Simulation summary

We ran HSE06+D3(BJ) on an interstitial O atom close to the interface of amorphous HfO2 with single-layer MoS2 (interface 1, depth 5.5 Å into a-HfO2, CN(Hf) = 1 and CN(O) = 1 for charge +1, CN(Hf) = 3 for charge -2) (remark: one site in one model; includes a wider rearrangement of the stack; the defect moves or rebonds away from this site; its depth differs with its charge; this method missed its lab check) and found that its Fermi level at the 0/-2 charge-state crossover, relative to the monolayer MoS2 VBM is 1.12 eV, its ε(0/-2) below the CBM of monolayer MoS2 is 1.00 eV, its trap energy ET − EV for the 0/-2 transition, with respect to the a-HfO2 valence band is 1.98 eV and its depth of the (0/-2) defect level below the conduction band edge of amorphous HfO2 is 3.58 eV.
We ran TASK on an interstitial H atom close to the interface of amorphous SiO2 with single-layer MoS2 (depth of 7.7 Å in amorphous SiO2 from interface 2, 1 O neighbor(s) in charge state +1, 1 Si neighbor(s) in charge state -1) (remark: one site in one model; the same calculation in HSE06 missed its lab check) and found that its Fermi level at the +1/-1 charge-state crossover, relative to the monolayer MoS2 VBM is 1.74 eV.
When an interstitial H atom close to the interface of amorphous Al2O3 with single-layer MoS2 (depth 0.3 Å in 1L-MoS2 (from interface 2), 1 O neighbours at q = +1, 1 S neighbours at q = -1) is calculated with TASK (remark: one site in one model; one charge is only metastable; includes a wider rearrangement of the stack; its depth differs with its charge; the same calculation in HSE06 missed its lab check), the Fermi level at the +1/0 charge-state crossover, relative to the monolayer MoS2 VBM is 4.87 eV and the Fermi level at the +1/-1 charge-state crossover, relative to the monolayer MoS2 VBM is 3.37 eV.